Calculated properties

Compound  System  Theory  Remark  Molecular ΔE<sub>ads</sub> (negative for binding) [eV]
bare Mo(110)  triisobutylaluminium adsorbed, 1.54 nm² cell  optB88-vdW//r2SCAN+rVV10  not checked against measurements  -2.58
amorphous Si<sub>3</sub>N<sub>4</sub> with 4.3 NH<sub>2</sub> and 4.3 NH per 100 Å² of surface  (cyclopentadienyl)tris(dimethylamido)hafnium adsorbed on a full inhibitor layer of 1,2,4-triazole (bound by triazole + NH2* → C2H2N3* + NH3; 3.4 per nm²), less one molecule per cell,, lateral cell area: 1.16 nm²  rev-vdW-DF2//r2SCAN+rVV10  not checked against measurements; one patch of a glass that a learned potential made; the slab has a lower form  -1.07
clean Cu(111)  tetrakis(dimethylamido)hafnium adsorbed on a full inhibitor layer of butanethiol (bound by BuSH → C4H9S* + ½ H2; 6.1 per nm²), lateral cell area: 1.48 nm²  rev-vdW-DF2//r2SCAN+rVV10  not checked against measurements  -0.45
OH-terminated amorphous HfO<sub>2</sub> (6.7 OH nm⁻²)  (cyclopentadienyl)tris(dimethylamido)hafnium adsorbed on a full inhibitor layer of butyltrihydroxysilane (bound by Si(nBu)(OH)3 + OH* → SiC4H11O3* + H2O; 4.2 per nm²), less one molecule per cell,, lateral cell area: 1.19 nm²  rev-vdW-DF2//r2SCAN+rVV10  not checked against measurements; includes a rearrangement of the surface; one patch of a glass that a learned potential made; the reference layer relaxed to a lower form  -0.78
amorphous MoO<sub>3</sub> surface bearing 4.1 OH groups per square nanometer, a model of the native oxide on Mo metal  tricarbonyl(trimethylenemethane)ruthenium adsorbed, lateral cell area: 1.46 nm²  r2SCAN+rVV10  not checked against measurements; one patch of a glass that a learned potential made  -0.77
clean Ru(0001)  bis(ethylcyclopentadienyl)ruthenium adsorbed on a full inhibitor layer of isopropanol (bound by iPrOH → C3H7O* + ½ H2; 3.8 per nm²), lateral cell area: 1.57 nm²  r2SCAN+rVV10  not checked against measurements  -0.64
OH-terminated amorphous SiO<sub>2</sub> (4.1 OH nm⁻²)  tricarbonyl(trimethylenemethane)ruthenium adsorbed on a full inhibitor layer of HCOOH (bound by HCOOH + OH* → CHO2* + H2O; 4.1 per nm²), less one molecule per cell,, lateral cell area: 1.45 nm²  r2SCAN+rVV10  not checked against measurements; one patch of a glass that a learned potential made; the slab has a lower form  -0.60
clean W(110)  Mo(C6H6)2 adsorbed on a full inhibitor layer of bis(dimethylamino)dimethylsilane (bound by SiMe2(NMe2)2 → SiC4H12N* + C2H6N*; 1.3 per nm²), lateral cell area: 1.48 nm²  optB88-vdW//r2SCAN+rVV10  not checked against measurements; a structure isn't fully relaxed  -0.72
clean (100) surface of TiN  tricarbonyl(trimethylenemethane)ruthenium adsorbed on a full inhibitor layer of hexafluoroacetylacetone (enol) (bound by Hhfac → C5HO2F6* + ½ H2; 2.8 per nm²), lateral cell area: 1.78 nm²  optB88-vdW//r2SCAN+rVV10  not checked against measurements; its electronic state is in doubt  -0.56
monoclinic ZrO<sub>2</sub>(-111), hydroxylated (4.5 bridging OH per nm²)  MoO2Cl2 adsorbed on a full inhibitor layer of bis(dimethylamino)dimethylsilane (bound by SiMe2(NMe2)2 + H* → SiC4H12N* + C2H7N; 2.3 per nm²), less one molecule per cell,, lateral cell area: 1.33 nm²  r2SCAN+rVV10  not checked against measurements  -2.82
OH-terminated amorphous Al<sub>2</sub>O<sub>3</sub> (7.2 OH nm⁻²)  MoO2Cl2 adsorbed on a full inhibitor layer of aniline (bound by aniline + OH* → C6H6N* + H2O; 4.5 per nm²), less one molecule per cell,, lateral cell area: 1.11 nm²  optB88-vdW//r2SCAN+rVV10  not checked against measurements; one patch of a glass that a learned potential made; the slab has a lower form  -0.68
OH-terminated amorphous InGaZnO<sub>4</sub> (6.9 OH nm⁻²)  Mo(CO)6 adsorbed, lateral cell area: 1.16 nm²  HSE06-D3(BJ)//r2SCAN+rVV10  not checked against measurements; one patch of a glass that a learned potential made; the slab has a lower form  -0.84